DFT results

* Ta2O5 (amorphous, 4.7 surface OH per nm²), Ti atom (in Cl3Ti; bonded to 3 Cl, and to 3 O of the surface) of the adsorbed product of the step O-H* + TiCl4 → O-TiCl3* + HCl, adsorbate coverage of 0.79 per nm²: r2SCAN ΔSCF on r2SCAN+rVV10 geometries (remark: not checked against measurements; one small patch, and a learned potential made the glass; the surface is metastable, as it has a lower form; the product may have lower forms; less sure for a transition metal in a compound) initial-state contribution to the Ti 2p3/2 core-level shift relative to Ti bonded to 4 Cl in gas-phase TiCl4 -0.64 eV